{"compound": "amorphous In-Ga-Zn-O (In:Ga:Zn = 2:3:1)", "system": "O atom (bonded to 1 In, 1 Ga and 1 Zn; 2.80 Å from the defect) at an O vacancy holding one H (charge +1; as H on metal; the missing O was bonded to 2 In, 1 Ga and 1 Zn; nearest metals Ga at 1.8 Å, In at 2.1 Å, Zn at 2.5 Å, In at 2.5 Å and In at 3.6 Å)", "method": "r2SCAN", "remark": "not checked against measurements; a learned potential made the glass; without the cell's charged background, about 0.2 eV higher per unit of positive charge; with the core hole its sign may differ", "O 1s binding energy shift in the initial-state approximation, relative to the O mean in the pristine film [eV]": 0.08, "initial-state oxygen 1s core-electron binding energy minus that of the same atom without the defect [eV]": 0.06}
{"compound": "amorphous indium-zinc oxide (1:5 In:Zn)", "system": "O atom (bonded to 1 In and 3 Zn; 3.79 Å from the defect) at an O vacancy holding two H (charge 0; as two H on metals; the missing O was bonded to 1 In and 3 Zn; nearest metals Zn at 2.0 Å, Zn at 2.1 Å, In at 2.4 Å, Zn at 2.6 Å and Zn at 2.6 Å)", "method": "r2SCAN", "remark": "not checked against measurements; a learned potential made the glass; with the core hole its sign may differ", "O 1s binding energy shift in the initial-state approximation, relative to the O mean in the pristine film [eV]": 0.52, "initial-state oxygen 1s core-electron binding energy minus that of the same atom without the defect [eV]": -0.03}
{"compound": "amorphous In-Ga-Zn-O (In:Ga:Zn = 1:3:2)", "system": "O atom (bonded to 2 In, 1 Ga and 1 Zn; 3.49 Å from the defect) at an O vacancy holding one H (charge +1; as H on metal; the missing O was bonded to 1 In, 1 Ga and 1 Zn; nearest metals Zn at 1.8 Å, In at 2.2 Å, Ga at 2.7 Å, Zn at 3.3 Å and Zn at 3.7 Å)", "method": "r2SCAN", "remark": "not checked against measurements; a learned potential made the glass; without the cell's charged background, about 0.2 eV higher per unit of positive charge; with the core hole its sign may differ", "O 1s binding energy shift in the initial-state approximation, relative to the O mean in the pristine film [eV]": 0.49, "initial-state oxygen 1s core-electron binding energy minus that of the same atom without the defect [eV]": 0.01}
{"compound": "amorphous gallium-zinc oxide (1:1 Ga:Zn)", "system": "O atom (bonded to 1 Ga and 2 Zn; 2.96 Å from the defect) at an O vacancy (charge 0; the missing O was bonded to 2 Ga and 2 Zn; nearest metals Zn at 1.7 Å, Ga at 1.8 Å, Ga at 1.8 Å, Zn at 2.6 Å and Zn at 3.1 Å)", "method": "r2SCAN", "remark": "not checked against measurements; a learned potential made the glass; with the core hole its sign may differ", "O 1s binding energy shift in the initial-state approximation, relative to the O mean in the pristine film [eV]": -0.13, "initial-state oxygen 1s core-electron binding energy minus that of the same atom without the defect [eV]": 0.09}
{"compound": "amorphous In-Ga-Zn-O (In:Ga:Zn = 1:1:4)", "system": "O atom (bonded to 1 In and 3 Zn; 3.50 Å from the defect) at an O vacancy (charge 0; the missing O was bonded to 4 Zn; nearest metals Zn at 1.7 Å, Zn at 1.8 Å, Zn at 2.0 Å, Zn at 2.1 Å and Zn at 2.8 Å)", "method": "r2SCAN", "remark": "not checked against measurements; a learned potential made the glass; with the core hole its sign may differ", "O 1s binding energy shift in the initial-state approximation, relative to the O mean in the pristine film [eV]": 0.16, "initial-state oxygen 1s core-electron binding energy minus that of the same atom without the defect [eV]": 0.05}
{"compound": "amorphous In-Ga-Zn-O (In:Ga:Zn = 1:1:2)", "system": "O atom (bonded to 2 Ga and 1 Zn; 3.85 Å from the defect) at an O vacancy holding one H (charge -1; as H on metal; the missing O was bonded to 2 In and 2 Zn; nearest metals In at 1.7 Å, Zn at 1.9 Å, Zn at 2.0 Å, Zn at 2.6 Å and Zn at 3.3 Å)", "method": "r2SCAN", "remark": "not checked against measurements; a learned potential made the glass; it may ionize in a larger cell; metals trap two of the electrons, and in HSE06 such forms are almost never as stable as charge +1; includes a lasting rearrangement of the glass; without the cell's charged background, about 0.2 eV higher per unit of positive charge; with the core hole its sign may differ", "O 1s binding energy shift in the initial-state approximation, relative to the O mean in the pristine film [eV]": -0.28, "initial-state oxygen 1s core-electron binding energy minus that of the same atom without the defect [eV]": -0.04}
{"compound": "amorphous In-Ga-Zn oxide (In:Ga:Zn = 2:1:2)", "system": "O atom (bonded to 2 In and 2 Zn; 3.00 Å from the defect) at an O vacancy (charge 0; the missing O was bonded to 3 In and 1 Ga; nearest metals Ga at 1.6 Å, In at 1.9 Å, In at 2.4 Å, In at 2.4 Å and Ga at 3.5 Å)", "method": "r2SCAN", "remark": "not checked against measurements; a learned potential made the glass; with the core hole its sign may differ", "O 1s binding energy shift in the initial-state approximation, relative to the O mean in the pristine film [eV]": 0.12, "initial-state oxygen 1s core-electron binding energy minus that of the same atom without the defect [eV]": -0.04}
{"compound": "amorphous In-Ga-Zn oxide (In:Ga:Zn = 3:2:1)", "system": "O atom (bonded to 1 In and 2 Ga; 2.73 Å from the defect) at interstitial H (charge +1; as a hydroxyl; nearest metals In at 2.5 Å, In at 2.7 Å, In at 2.7 Å, In at 2.9 Å and Ga at 2.9 Å)", "method": "r2SCAN", "remark": "not checked against measurements; a learned potential made the glass; without the cell's charged background, about 0.2 eV higher per unit of positive charge; with the core hole its sign may differ", "O 1s binding energy shift in the initial-state approximation, relative to the O mean in the pristine film [eV]": 0.31, "initial-state oxygen 1s core-electron binding energy minus that of the same atom without the defect [eV]": 0.16}
{"compound": "amorphous In-Ga-Zn oxide (In:Ga:Zn = 4:1:1)", "system": "O atom (bonded to 2 In, 1 Ga and 1 Zn; to 3 In and 1 Zn without the defect; 1.82 Å from the defect) at an O vacancy (charge +2; the missing O was bonded to 3 In and 1 Ga; nearest metals Ga at 2.1 Å, In at 2.5 Å, In at 2.5 Å, In at 2.6 Å and Zn at 2.8 Å)", "method": "r2SCAN", "remark": "not checked against measurements; a learned potential made the glass; without the cell's charged background, about 0.2 eV higher per unit of positive charge; with the core hole its sign may differ", "O 1s binding energy shift in the initial-state approximation, relative to the O mean in the pristine film [eV]": 0.43, "initial-state oxygen 1s core-electron binding energy minus that of the same atom without the defect [eV]": 0.53}
{"compound": "amorphous In-Ga-Zn oxide (In:Ga:Zn = 2:1:3)", "system": "O atom (bonded to 2 In and 2 Zn; 2.66 Å from the defect) at an O vacancy (charge +2; the missing O was bonded to 1 In, 1 Ga and 2 Zn; nearest metals Zn at 2.1 Å, Zn at 2.1 Å, In at 2.4 Å, Ga at 2.6 Å and In at 3.0 Å)", "method": "r2SCAN", "remark": "not checked against measurements; a learned potential made the glass; without the cell's charged background, about 0.2 eV higher per unit of positive charge; with the core hole its sign may differ", "O 1s binding energy shift in the initial-state approximation, relative to the O mean in the pristine film [eV]": 0.12, "initial-state oxygen 1s core-electron binding energy minus that of the same atom without the defect [eV]": 0.34}
{"compound": "amorphous indium-gallium oxide (3:1 In:Ga)", "system": "O atom (bonded to 3 In and 1 Ga; 3.62 Å from the defect) at interstitial H (charge -1; as H on metal; nearest metals In at 1.9 Å, In at 2.0 Å, In at 3.2 Å, In at 3.4 Å and In at 3.5 Å)", "method": "r2SCAN", "remark": "not checked against measurements; a learned potential made the glass; usually not the lowest form at this charge; without the cell's charged background, about 0.2 eV higher per unit of positive charge; with the core hole its sign may differ", "O 1s binding energy shift in the initial-state approximation, relative to the O mean in the pristine film [eV]": 0.14, "initial-state oxygen 1s core-electron binding energy minus that of the same atom without the defect [eV]": -0.04}
{"compound": "low-density non-crystalline InGaZnO4 (mass density 5.53 g/cm³)", "system": "O atom (bonded to 3 In and 1 Zn; to 2 In and 1 Zn without the defect; 3.91 Å from the defect) at an O vacancy (charge 0; the missing O was bonded to 3 In and 1 Ga; nearest metals In at 1.5 Å, Ga at 1.8 Å, In at 2.6 Å, In at 2.7 Å and Ga at 3.2 Å)", "method": "r2SCAN", "remark": "not checked against measurements; a learned potential made the glass; includes a lasting rearrangement of the glass; with the core hole its sign may differ", "O 1s binding energy shift in the initial-state approximation, relative to the O mean in the pristine film [eV]": -0.39, "initial-state oxygen 1s core-electron binding energy minus that of the same atom without the defect [eV]": -0.14}
{"compound": "amorphous In-Ga-Zn oxide (In:Ga:Zn = 3:1:2)", "system": "O atom (bonded to 3 In; 3.34 Å from the defect) at an O vacancy (charge 0; the missing O was bonded to 2 In and 1 Ga; nearest metals In at 1.7 Å, In at 1.9 Å, Ga at 2.3 Å, In at 3.3 Å and In at 3.7 Å)", "method": "r2SCAN", "remark": "not checked against measurements; a learned potential made the glass; it may ionize in a larger cell; with the core hole its sign may differ", "O 1s binding energy shift in the initial-state approximation, relative to the O mean in the pristine film [eV]": -0.31, "initial-state oxygen 1s core-electron binding energy minus that of the same atom without the defect [eV]": -0.23}
{"compound": "amorphous In-Zn oxide (In:Zn = 1:3)", "system": "O atom (bonded to 1 In and 3 Zn; 3.03 Å from the defect) at interstitial H (charge -1; as a hydroxyl; nearest metals Zn at 2.4 Å, Zn at 2.5 Å, Zn at 2.6 Å, Zn at 2.6 Å and Zn at 2.7 Å)", "method": "r2SCAN", "remark": "not checked against measurements; a learned potential made the glass; it may ionize in a larger cell; metals trap two of the electrons, and in HSE06 such forms are almost never as stable as charge +1; without the cell's charged background, about 0.2 eV higher per unit of positive charge; with the core hole its sign may differ", "O 1s binding energy shift in the initial-state approximation, relative to the O mean in the pristine film [eV]": -0.21, "initial-state oxygen 1s core-electron binding energy minus that of the same atom without the defect [eV]": -0.07}
{"compound": "amorphous In-Zn oxide (In:Zn = 1:2)", "system": "O atom (bonded to 1 In and 3 Zn; 3.33 Å from the defect) at an O vacancy holding one H (charge +1; as H on metal; the missing O was bonded to 3 In and 1 Zn; nearest metals Zn at 2.1 Å, In at 2.1 Å, In at 2.6 Å, In at 3.1 Å and In at 3.2 Å)", "method": "r2SCAN", "remark": "not checked against measurements; a learned potential made the glass; without the cell's charged background, about 0.2 eV higher per unit of positive charge; with the core hole its sign may differ", "O 1s binding energy shift in the initial-state approximation, relative to the O mean in the pristine film [eV]": 0.16, "initial-state oxygen 1s core-electron binding energy minus that of the same atom without the defect [eV]": 0.01}
{"compound": "amorphous In-Ga-Zn oxide (In:Ga:Zn = 3:1:1)", "system": "O atom (bonded to 2 In and 1 Zn; 3.06 Å from the defect) at interstitial H (charge -1; as a hydroxyl; nearest metals In at 2.7 Å, In at 2.8 Å, In at 2.9 Å, In at 3.0 Å and Zn at 3.1 Å)", "method": "r2SCAN", "remark": "not checked against measurements; a learned potential made the glass; metals trap two of the electrons, and in HSE06 such forms are almost never as stable as charge +1; includes a lasting rearrangement of the glass; without the cell's charged background, about 0.2 eV higher per unit of positive charge; with the core hole its sign may differ", "O 1s binding energy shift in the initial-state approximation, relative to the O mean in the pristine film [eV]": -0.75, "initial-state oxygen 1s core-electron binding energy minus that of the same atom without the defect [eV]": -0.38}